{"formula": "Mn₄Fe₃S₇", "sg": "Pmmn", "xc": "r²SCAN", "ρ [g/cc]": 3.56, "E_compound − E_competing phases [meV atom⁻¹]": 113, "E_coh [eV/atom]": 4.16}
{"formula": "Mn4Al3Si5", "sg": "P4mm", "xc": "r²SCAN", "ρ [g/cc]": 4.43, "E_compound − E_competing phases [meV atom⁻¹]": 80, "E_coh [eV/atom]": 4.14, "DOS at the Fermi level [per eV per atom]": 0.40}
{"formula": "Fr₅Sr₃PtBi₃", "sg": "Pmn2₁", "xc": "r²SCAN+rVV10", "ρ [g/cc]": 6.73}
{"formula": "V₃ZnN", "sg": "R3̄m", "xc": "r²SCAN", "ρ [g/cc]": 6.26, "E_compound − E_competing phases [meV atom⁻¹]": 114, "E_coh [eV/atom]": 4.66, "DOS at the Fermi level [per eV per atom]": 0.58}
{"formula": "Cu2HfS3", "sg": "Pnma", "case": "no spin", "xc": "r²SCAN+rVV10", "ρ [g/cc]": 6.25, "E_coh [eV/atom]": 5.05}
{"formula": "CuCrF₈", "sg": "I4/m", "xc": "r²SCAN+D4", "ρ [g/cc]": 3.30, "E_compound − E_competing phases [meV atom⁻¹]": 21}
{"formula": "In₃P₂", "sg": "R3̄m", "xc": "r²SCAN+rVV10", "ρ [g/cc]": 5.35, "E_compound − E_competing phases [meV atom⁻¹]": 105, "E_coh [eV/atom]": 3.18, "DOS at the Fermi level [per eV per atom]": 0.18}
{"formula": "Y₂ScBi₂Te", "sg": "P6₃/mmc", "xc": "r²SCAN", "ρ [g/cc]": 7.19, "E_compound − E_competing phases [meV atom⁻¹]": 26, "E_coh [eV/atom]": 4.37, "DOS at the Fermi level [per eV per atom]": 0.38}
{"formula": "SnV2O5", "sg": "C2/c", "xc": "r²SCAN+U", "ρ [g/cc]": 5.57, "E_compound − E_competing phases [meV atom⁻¹]": 26}
{"formula": "Rb₂TiSe₂S", "sg": "P1̄", "xc": "r²SCAN+rVV10", "ρ [g/cc]": 3.40, "E_compound − E_competing phases [meV atom⁻¹]": 21, "E_coh [eV/atom]": 4.00}
{"formula": "KCuNiF₆", "sg": "Pnma", "xc": "r²SCAN+U", "ρ [g/cc]": 3.54, "E_compound − E_competing phases [meV atom⁻¹]": 4}
{"formula": "Fe₃Ni₃Sb₄", "sg": "P4̄m2", "xc": "r²SCAN+rVV10", "ρ [g/cc]": 8.04, "E_compound − E_competing phases [meV atom⁻¹]": 196, "E_coh [eV/atom]": 4.04, "DOS at the Fermi level [per eV per atom]": 0.69}
{"formula": "Mo₄Si", "sg": "Pnnm", "xc": "r²SCAN", "ρ [g/cc]": 9.14, "E_compound − E_competing phases [meV atom⁻¹]": 168, "E_coh [eV/atom]": 5.53, "DOS at the Fermi level [per eV per atom]": 0.61}
{"formula": "Zr₄TaWTc₄C₅", "sg": "P4mm", "xc": "r²SCAN", "ρ [g/cc]": 9.80, "E_coh [eV/atom]": 7.39, "DOS at the Fermi level [per eV per atom]": 0.29}
{"formula": "gamma′-vanadia", "xc": "r²SCAN", "ρ [g/cc]": 3.13, "E_compound − E_competing phases [meV atom⁻¹]": 18, "E_coh [eV/atom]": 5.80, "expt.": "V2O5 (Pmmn): density 3.357 g/cm³, cohesive energy 5.6292 eV per atom (0 K)"}
{"formula": "La₂Sn₂O₅", "sg": "P2₁/m", "xc": "r²SCAN+rVV10", "ρ [g/cc]": 6.26, "E_compound − E_competing phases [meV atom⁻¹]": 135, "E_coh [eV/atom]": 5.96}
{"formula": "BaFe₂TiO₆", "sg": "R3m", "xc": "r²SCAN+U", "ρ [g/cc]": 5.31, "E_compound − E_competing phases [meV atom⁻¹]": 76}
{"formula": "tetragonal sodium tetrahydridoborate", "sg": "P4₂/nmc", "xc": "r²SCAN", "ρ [g/cc]": 1.17, "E_coh [eV/atom]": 3.15, "expt.": "NaBH4 (Fm-3m): density 1.07 g/cm³"}
{"formula": "KTlHg₂Te₄", "sg": "I4̄2m", "xc": "r²SCAN+rVV10", "ρ [g/cc]": 6.78, "E_compound − E_competing phases [meV atom⁻¹]": 137, "E_coh [eV/atom]": 2.13, "DOS at the Fermi level [per eV per atom]": 0.08}
{"formula": "Ti₂SeS₂", "sg": "P2₁/m", "xc": "r²SCAN+rVV10", "ρ [g/cc]": 4.33, "E_compound − E_competing phases [meV atom⁻¹]": 17, "E_coh [eV/atom]": 5.29, "DOS at the Fermi level [per eV per atom]": 0.21}
{"formula": "Au₆AlP₃", "sg": "P1̄", "xc": "r²SCAN+rVV10", "ρ [g/cc]": 12.02, "E_compound − E_competing phases [meV atom⁻¹]": 65, "E_coh [eV/atom]": 3.86, "DOS at the Fermi level [per eV per atom]": 0.19}
{"formula": "Cr₂Nb₁₁O₈", "sg": "I4/mmm", "xc": "r²SCAN", "ρ [g/cc]": 7.35, "E_coh [eV/atom]": 6.37, "DOS at the Fermi level [per eV per atom]": 0.532}
{"formula": "RhNb₃O₁₀", "sg": "Pm", "xc": "r²SCAN", "ρ [g/cc]": 5.36, "E_compound − E_competing phases [meV atom⁻¹]": 107, "E_coh [eV/atom]": 6.06}
{"formula": "Th2C2Sb", "sg": "C2/c", "xc": "r²SCAN", "ρ [g/cc]": 9.09, "E_compound − E_competing phases [meV atom⁻¹]": -54, "E_coh [eV/atom]": 6.66, "DOS at the Fermi level [per eV per atom]": 0.19}